Calculated properties

At the DFT-PBEsol level, Fe4Ir (I4/m) (+3% uniaxial strain along [110]) shows an average DOS within approximately ±0.2 eV of the Fermi level of 0.957 states/eV per atom, a spin polarization near E_F of 3.73 %, a maximum local spin moment of 2.489 μB, a strain energy of 5.999 meV/atom and a σ (uniaxial, tension positive) of 5.276 GPa.